Simulation summary

amorphous SiO2 film surface with an areal OH density of 4.1/nm², reaction WF6 → WF5* + F* at a full inhibitor layer of bis(dimethylamino)dimethylsilane (bound by SiMe2(NMe2)2 + H* → SiC4H12N* + C2H7N; 2.1 per nm²), 1.45 nm² periodic slab model by r²SCAN+rVV10 (remark: an unconfirmed saddle; one patch of a glass that a learned potential made; the slab has a lower form) → r‡(W–O) for the reacting atoms 1.96 angstrom, r‡(F–Si) for the reacting atoms 1.69 angstrom, r‡(W–F) for the reacting atoms 2.17 angstrom, r‡(O–Si) for the reacting atoms 2.34 angstrom
amorphous Si3N4 surface with 4.3 NH2 nm⁻² and 4.3 NH nm⁻², reaction [C5H7O2]* + WF6 → F* + [C5H7O2]WF5 at a full inhibitor layer of acetylacetone (enol) (bound by Hacac + NH2* → C5H7O2* + NH3; 3.4 per nm²), 1.16 nm² periodic slab model by r²SCAN+rVV10 (remark: an unconfirmed saddle; one patch of a glass that a learned potential made; the slab has a lower form) → r‡(W–O) for the reacting atoms 2.18 angstrom, r‡(F–Si) for the reacting atoms 2.42 angstrom, r‡(W–F) for the reacting atoms 1.98 angstrom, r‡(O–Si) for the reacting atoms 2.13 angstrom